At the RPA@r²SCAN level, Cu2GeO3 (Imm2) shows an E_f of -1.0 eV/atom.

According to PET-OMat-S (machine-learned potential), intermetallic Y2Li2In (P4/mbm) has an E_f of -0.1 eV/atom.

According to SOGGA, Ta2Co3Al (Cmmm) (remark: doubtful: it includes the strain energy of another functional's geometry) has an E_f of -0.3 eV/atom.

According to GGA-PBEsol, intermetallic TaNbRu3Co3 (P-4m2) has an E_f of -0.2 eV/atom.

At the WC level, the strontium yttrium sulfide SrY2S4 (P2/m) shows an E_f of -2.3 eV/atom.

At the GGA-PBEsol level, intermetallic TaMnCoAl (F-43m) shows an E_f of -0.4 eV/atom.

At the HSE level, Tl2Te5 (C2/m) (remark: doubtful: it includes the strain energy of another functional's geometry) shows an E_f of -0.1 eV/atom.

According to rev-vdW-DF2, Ta2Te9 (C2/c) has an E_f of -0.2 eV/atom.

At the HSE level, NaBiS2 (Cm) shows an E_f of -0.7 eV/atom.

At the LDA level, intermetallic Cs4CdZnPb2 (C2/m) (remark: doubtful: it includes the strain energy of another functional's geometry) shows an E_f of -0.2 eV/atom.

According to WC, the rubidium cobalt sulfide RbCoS2 (R-3m) (remark: doubtful: it includes the strain energy of another functional's geometry) has an E_f of -0.7 eV/atom.

At the LDA level, the barium strontium rhodium hydride BaSrRhH5 (Imm2) (remark: doubtful: it includes the strain energy of another functional's geometry) shows an E_f of -0.7 eV/atom.

According to r²SCAN+SOC, Zr2VGe6 (C222) has an E_f of -0.4 eV/atom.

According to r²SCAN+SOC, SnSi3 (P-4m2) (remark: doubtful: it includes the strain energy of another functional's geometry) has an E_f of 0.1 eV/atom.

At the GGA-PBEsol level, intermetallic Ag6ZnGa (P4/mmm) shows an E_f of 0.0 eV/atom.

At the GGA-PBEsol level, ordered GaP0.75As0.25 (R3m) shows an E_f of -0.4 eV/atom.